Computed values

Ba7Bi3O2 (space group I4/mmm) | optB88-vdW | electronic density of states near the Fermi level (within about 0.4 eV) 0.453 states/eV per atom
orthorhombic Sn₆CuLa₂ (space group Amm2) | r2SCAN meta-GGA | electronic density of states near the Fermi level (within about 0.2 eV) 0.251 states/eV per atom